Computed values

r2SCAN+rVV10 run on C14H19ClO in P21/m finished: average volume per atom = 9 Å³/atom
r²SCAN run on La2Th in I4/mmm finished: lightness (L*) = 89, CIELAB a* = 0.00, CIELAB yellow-blue coordinate b* = -1, C* = 1
r2SCAN+U run on FeV4O12 in P1 finished: average atomic basin volume of iron from Bader analysis = 7.6 Å³, average atomic basin volume of vanadium from Bader analysis = 7.4 Å³, average atomic basin volume of oxygen from Bader analysis = 16.1 Å³
r²SCAN run on Mg2TiIn4 in I4/mmm finished: plasma frequency = 4.76 eV, square root of the mean-square Fermi velocity = 8.39 ×10⁵ m/s, figure of merit ρ_0λ = 18.7 ×10⁻¹⁶ Ω m²
HSE06 run on C5H18CeClO10 in P-1 finished: calculated minimum direct band gap = 4.47 eV
r²SCAN run on ErNi2Al3 in P6/mmm finished: 11 component of the elastic stiffness tensor in Voigt notation = 221 GPa, 12 component of the elastic stiffness tensor in Voigt notation = 77.0 GPa, 13 component of the elastic stiffness tensor in Voigt notation = 69.5 GPa, 33 component of the elastic stiffness tensor in Voigt notation = 265 GPa, 44 component of the elastic stiffness tensor in Voigt notation = 84.9 GPa
r2SCAN+U run on MgMnFeO4 in P4122 finished: N_v at 300 K = 1.4e+20 per cm³, energy offset ΔE to the next same-spin valence band = 0.00 eV, depth of the opposite-spin valence-band top below the VBM = 0.68 eV
r2SCAN+rVV10 run on Zn2SnSe4 in P-42m finished: Zn–Se nearest-neighbor distance = 2.46 Å, Sn–Se nearest-neighbor distance = 2.55 Å